{"compound": "amorphous Ga2O3", "system": "O atom (neighbours Ga at 1.81 Å (which has 4 O), Ga at 1.92 Å (5 O), Ga at 2.09 Å (4 O); 2.53 Å from the defect) at an O vacancy with one H 3.0 Å away (charge -1; as H on metal; the missing O was bonded to 3 Ga; the metals nearest to the vacant site are Ga at 1.0 Å, Ga at 1.8 Å, Ga at 2.5 Å, Ga at 3.0 Å and Ga at 3.2 Å)", "method": "LAK on r2SCAN geometries", "remark": "such values missed their lab check; a learned potential made the glass; metals trap two of the electrons; includes a lasting rearrangement of the glass", "quadrupole coupling C_Q of ¹⁷O [MHz]": -4.04, "field-gradient asymmetry η": 0.63}
{"compound": "Ti2CN", "space_group": "I41/amd", "system": "O migration by the interstitial mechanism, at rest O takes a site of N and pushes that atom out", "method": "r2SCAN+rVV10 on rescaled r2SCAN geometries", "remark": "not checked against measurements; the lowest interstitial has a host atom off its site, which may take a high barrier to reach; in the undisturbed crystal it would dissolve less, bind to vacancies much more strongly and perhaps move faster; reaching this path from the most stable site may cost more", "migration barrier for diffusion in three dimensions (without zero-point energy) [eV]": 1.77, "migration barrier for diffusion in three dimensions (with zero-point energy from r2SCAN) [eV]": 1.78}
{"compound": "Pd_Ti substitutional defect in amorphous TiSi", "system": "averaged over sites", "method": "PBEsol on r2SCAN geometries", "remark": "not checked against measurements; a learned potential made the glass; some hops differ from the host atom's; sites were chosen for an easy hop of the host's atom", "binding energy to a neighbouring Ti vacancy (positive if they attract) [eV]": 0.00}
{"compound": "the reaction cyclo[C(CH2CH3)CH(O)CHCHCH]* → (EtCp)* + O* on Rh(100)", "method": "harmonic transition-state theory on r2SCAN+rVV10//rev-vdW-DF2", "remark": "the same calculation in rev-vdW-DF2 missed its lab check on barriers", "log10 of the forward rate constant in s⁻¹ (200 °C)": 5.9, "log10 of the forward rate constant in s⁻¹ (300 °C)": 7.2, "log10 of the forward rate constant in s⁻¹ (400 °C)": 8.1, "log10 of the backward rate constant in s⁻¹ (300 °C, per site at unit coverages)": -1.9}
{"compound": "O(Hf)3 dangling-bond defect near the a-HfO2/ML-WS2 interface", "system": "1.8 Å into the amorphous HfO2 from interface 1, total charge 0, reaction: O-H → bare O + H on a nearby anion", "method": "HSE06+D3(BJ) + transition-state theory with a kT/h prefactor", "remark": "one path at one site in one model; not checked against measurements", "log10 of the zero-point-corrected forward rate per second (at 125 °C)": 6.1, "log10 of the zero-point-corrected forward rate per second (at 400 °C)": 9.1, "log10 of the zero-point-corrected reverse rate per second (at 125 °C)": 0.5, "log10 of the zero-point-corrected reverse rate per second (at 400 °C)": 5.8}
{"compound": "Mo(110)(2×1)-O at half-monolayer coverage, threefold-hollow sites", "system": "one impact of a neutral 50 eV Ar atom, 0° incidence, targeted 0.1 Å from the center of the widest gap between the uppermost atoms, passing 1.57 Å from Mo at −0.1 Å and 1.60 Å from Mo at −0.1 Å relative to the top, 0 K slab", "method": "r2SCAN molecular dynamics", "remark": "one trajectory, not a mean", "greatest depth of the Ar (below the host's highest atom, negative above it) [Å]": 0.98, "closest approach of the projectile to any Mo atom [Å]": 1.47, "closest approach of the projectile to any O atom [Å]": 2.54, "greatest recoil energy of any of the slab's Mo atoms [eV]": 18.74, "greatest recoil energy of any of the slab's O atoms [eV]": 0.82}
{"compound": "Si0.5Ge0.5(100)-(2 × 1) with singly H-capped dimer atoms and 1.6 × 10¹⁴ cm⁻² of H replaced by Cl", "system": "recoil ejection of Cl from the surface, momentum imparted along the outward normal to the topmost atom, Cl, held to the surface by 1 Cl-Si bond, 1.22 nm² surface cell at 0 K", "method": "r2SCAN+rVV10 on r2SCAN geometries", "remark": "not checked against measurements", "frozen-atom removal energy (to take neutral Cl far away with every atom frozen) [eV]": 4.25}
{"compound": "SiH3N(CH3)2* dissociation to SiH2N(CH3)2* + H* on the (111) face of Si-terminated CoSi2 carrying 3.4 acetylacetonate per nm²", "system": "1.49 nm² cell, acac: acetylacetonate", "method": "harmonic transition-state theory on rev-vdW-DF2", "remark": "this method missed its lab check on clean surfaces' barriers; the layer has a lower arrangement that the search missed; the surface itself rearranges; counts from the reactant's rearranged layer; the top may be too high, as its layer is in a higher form than the reactant's; may be too fast, as any rise to the separated fragments isn't counted", "log10 of the reaction probability per collision from the gas (300 °C, if the layer doesn't block it)": -14.3}
{"compound": "a-SiOCN containing 11 at.% H (Si40O40N18C10H14 cell)", "system": "reaction Si-N + HBr → Si-Br + H-N of one molecule with one Si-N bond, at one 1.75 Å bond picked for a low transition state and for a low product, with the attacked Si bonded to 2 O and 2 N, and the leaving N to 3 Si at angles of 125° and 126° to the bond, at the transition state", "method": "r2SCAN+rVV10", "remark": "the glass is a bond-switching model; the highest of 2 saddles", "Bader charge of the attacked Si [e]": 3.06, "Bader charge of the leaving N [e]": -2.00, "Bader charge of the molecule's Br [e]": -0.68, "Bader charge of the transferred H [e]": 0.45}
{"compound": "the gas-phase dissociative electron attachment e⁻ + Ti(NHtBu)(OMe)3 → Ti(NHtBu)(OMe)2⁻ + OCH3", "method": "r2SCAN-D4//ωB97X-D3(BJ)", "remark": "not checked against measurements; a ground state's spin is unsure", "thermochemical threshold energy at 0 K [eV]": 4.17}
{"compound": "single Ru atom adsorbed on the Ag(111) surface at a biaxial tensile strain of 3%", "method": "PBEsol", "remark": "not checked against measurements", "hopping diffusion barrier in the easiest direction [eV]": 0.032}
{"compound": "monolayer WSe2", "system": "one impact of a neutral 25 eV H atom, along the surface normal, aim point offset 0.1 Å from the uppermost W atom, line of flight 1.84 Å from a top-layer Se and 1.87 Å from a second top-layer Se, substrate at 0 K, depths positive below the host's highest atom, negative above", "method": "r2SCAN molecular dynamics", "remark": "one trajectory, not a mean", "gain in potential energy (at 5.4 fs) [eV]": 24.67, "gain in potential energy (at 6.5 fs) [eV]": 3.47, "gain in potential energy (at 7.4 fs) [eV]": 0.59, "gain in potential energy (at 8.3 fs) [eV]": 0.26, "gain in potential energy (at 10.2 fs) [eV]": -0.08, "gain in potential energy (at 11.1 fs) [eV]": -0.04}
{"compound": "GaN", "system": "Li_{i} center, charge +1, C3v symmetry, local vibrational mode: the 2nd highest of 2, in a phonon gap", "method": "RPBE at r2SCAN's lattice", "remark": "its lab check passed, but had no case like this", "harmonic wavenumber [cm-1]": 487}
{"compound": "surface-fluorinated rutile-type GeO2(110) with initial F densities of 5.6 nm⁻² (terminal) and 5.6 nm⁻² (bridging), after HF adsorption to 7.5 nm⁻²", "system": "removal of one surface atom as GeF4(g), in-plane supercell area: 1.07 nm2", "method": "HSE06//r2SCAN+rVV10", "remark": "not checked against measurements; a rebuilt layer, which a real surface needn't reach; an upper bound; sensitive to the slab's thickness", "removal energy (at the easiest site found, with any ligands taken from the surface) [eV]": 0.11}
{"compound": "oxygen at an interstitial site near the junction of orthorhombic-phase Hf0.5Zr0.5O2(100) and amorphous SiO2", "system": "0.4 Å into the orthorhombic Hf0.5Zr0.5O2 from interface 1, bonded to 1 Hf + 2 O at charge +2, bonded to 1 Hf + 1 Si + 1 Zr at charge -2", "method": "HSE06", "remark": "one site in one model", "net spin moment (charge state +2) [μB]": 0.00, "length of the O atom's shortest bond, to O (charge state +2) [Å]": 1.391, "intrinsic atomic orbital (IAO) charge of the O atom (charge state +2) [e]": 0.03}
{"compound": "As on the Si site near the interface of Si4O5N2 on Si(001)", "system": "layer: amorphous Si4O5N2, distance from interface 2: 1.6 Å, bonded atoms: 1 N + 3 O", "method": "HSE06", "remark": "one site in one model", "net spin moment (charge state -1) [μB]": 0.00, "length of the As atom's shortest bond, to O (charge state -1) [Å]": 1.795, "intrinsic atomic orbital (IAO) charge of the As atom (charge state -1) [e]": 1.13}
{"compound": "θ-Al2O3", "space_group": "No. 12", "system": "nearest-neighbor F_{O}–Ga_{Al} pair, charge 0, spin 1/2, on the Al site with 4 O at a mean 1.77 Å and the O site with 3 Al at a mean 1.83 Å, about Cs symmetry, nucleus: O with 1 Ga at 1.89 Å and 3 Al at 1.89 to 1.92 Å, 1.89 Å from the atom with the most spin", "method": "DD-PBE0 on HSE06 geometries", "remark": "this charge is never the stable one", "isotropic ¹⁷O hyperfine coupling a [MHz]": -132, "axial ¹⁷O hyperfine coupling b (A∥ = a + 2b) [MHz]": -14.4, "quadrupole coupling eQVzz/h of ¹⁷O [MHz]": -0.86, "net spin on the atom (in its Voronoi cell) [electrons]": 0.093}
{"compound": "HfF4 (100) surface", "system": "reaction Hf(NH2)2* + 2 F* → Hf vacancy + HfF2(NH2)2(g) at a top Hf atom (originally bonded to 6 F), in-plane supercell area: 1.52 nm2", "method": "RPBE//r2SCAN+rVV10", "remark": "not checked against measurements", "desorption energy of the etch product [eV]": 1.41}
{"compound": "Be/Sn co-substituted AlN in the layered hexagonal phase, kept flat, with cation-site fractions of 16.7% and 16.7%, respectively", "system": "fully relaxed, single Al32Be8Sn8N48 SQS", "method": "HSE06 on r2SCAN+rVV10 geometries", "remark": "not checked against measurements", "highest filled level relative to the wurtzite phase's (aligned at the anions) [eV]": 1.30, "lowest empty level relative to the wurtzite phase's (aligned at the anions) [eV]": 0.27}
{"compound": "the first intermediate in the aqueous cleavage of the Si-N bond of SiF3-NHSiH3 (a cluster model of silicon nitride) by water", "system": "4 further explicit waters, in pure water, associative path; at this point: adduct", "method": "B3LYP-D4/C-PCM", "Si-N distance (bond to the leaving group) [Å]": 1.723, "Si-O distance (new bond) [Å]": 1.741, "angle between the new bond and the bond to the leaving group [degrees]": 122}
{"compound": "Al3Sc", "space_group": "No. 221", "system": "free-standing (111) slab, 3.07 nm thick,, 13 atomic planes, ordered array of 3.5 F adatoms per nm² on the upper surface", "method": "r2SCAN", "remark": "this method missed its lab check on elements' work functions", "work function (mean of the top and bottom faces) [eV]": 4.38}
{"compound": "a-In-Ga-O (cation ratio In:Ga = 1:2)", "system": "O atom (neighbours Ga at 1.82 Å (which has 4 O), In at 2.12 Å (6 O), In at 2.15 Å (6 O)), melt-quench model no. 6, without defects", "method": "LAK ΔSCF on r2SCAN geometries", "remark": "not checked against measurements; a learned potential made the glass", "core-level O 1s binding-energy shift (relative to its element's mean in the defect-free film) [eV]": -0.75}
{"compound": "heavily zinc-doped InAlP2 (P-4m2) with 12.5% indium-site substitution (1.4×10²¹ cm⁻³)", "system": "periodically doped ordered alloy, neutral impurities, r2SCAN cell parameters from before doping, excluding SOC", "method": "LAK on r2SCAN geometries", "remark": "not checked against measurements", "dopant scattering potential for holes (rms matrix element times cell volume, between states 0.78 Å⁻¹ apart and 0.21 eV from the band edge) [eV Å³]": 51}
{"compound": "Al4Sb3As", "space_group": "P-43m", "system": "interstitial Ni, an ordered alloy", "method": "HSE06", "remark": "a lower state may be missing; this method missed its lab check", "highest stable charge [e]": 1, "lowest stable charge [e]": 0.00}